Calculated properties

| crystal | symmetry | functional | position of the reflectivity dip [nm] | R_min at the reflectivity dip [%] |
|---|---|---|---|---|
| tetragonal BaMgAg2In | I-4m2, No. 119 | r²SCAN | 450 | 54 |
| Mg3ZrCd4 | P4/mmm | r²SCAN | 460 | 56 |